Computed values

Calculations on the aqueous cleavage of the Si-N bond of Si(NH2)3-N(SiH3)2 (a cluster model of silicon nitride) by HF with H3PO4 (3 further explicit waters, etchant at 1 mol/L, its parts already together, associative path) with ωB97M-V/C-PCM//B3LYP-D4 (remark: this method missed its lab check) yield a Gibbs energy of the eighth transition state relative to the separated reactants (Si-F forms, 25 °C) of -22.6 kJ/mol, a Gibbs energy of the eighth intermediate relative to the separated reactants (adduct, 25 °C) of -118.4 kJ/mol, a Gibbs energy of the ninth transition state relative to the separated reactants (H transfer, 25 °C) of -57.0 kJ/mol, a Gibbs energy of the ninth intermediate relative to the separated reactants (adduct, 25 °C) of -58.7 kJ/mol and a Gibbs energy of the tenth transition state relative to the separated reactants (Si-N breaks, 25 °C) of -45.7 kJ/mol.